Compound, Space group, Case, Theory, Remark, Result
ordered SnBiTe₁.₅Se₁.₅, Pm, 1/1 superlattice, r2SCAN+rVV10, -, density 6.959 g/cm³; mean distance to the nearest neighbour 2.878 Å; lattice constant a 7.272 Å; lattice constant b 4.184 Å; lattice constant c 10.30 Å; β of the conventional cell 104.0 °
LaWFe, Imma, -, r2SCAN-L, doubtful: it includes the strain energy of another functional's geometry, energy of formation 0.46 eV/atom
CaMgNbN₃, C2, -, PBE0, -, computed band gap 2.95 eV
ZrCl₂Br₂, P2/c, -, rev-vdW-DF2, -, volume 30.1 Å³/atom
FePtCo₂Pd₈, Pm, -, PBEsol, -, spin polarisation near the Fermi level -41.53 %
CsKRbAu₃As₂, R3̄m, 2/2 superlattice, PET-OMAD-S+D3(BJ) (machine-learned potential), -, energy of formation -0.43 eV/atom
CoNiCuAl₃, Pmma, 2/2 superlattice, SevenNet-0 (machine-learned potential), -, shear modulus (Hill average) 22.05 GPa; Young's modulus (Hill average) 63.01 GPa; Poisson's ratio (Hill average) 0.428; longitudinal speed of sound in a polycrystal 5.482 km/s; transverse speed of sound in a polycrystal 1.938 km/s; elastic Debye temperature 283.7 K
OsRuN₄, P2/m, 1/1 superlattice, PET-OMat-S (machine-learned potential), -, shear modulus (Hill average) 170.9 GPa; Young's modulus (Hill average) 433.4 GPa; highest zone-centre vibration of the computed cell 968.0 cm⁻¹; Poisson's ratio (Hill average) 0.268; longitudinal speed of sound in a polycrystal 7.171 km/s; transverse speed of sound in a polycrystal 4.039 km/s